According to DFT (r2SCAN), Ca3YNi6 [Cm, monoclinic] has a ΔHf of -0.17 eV atom⁻¹.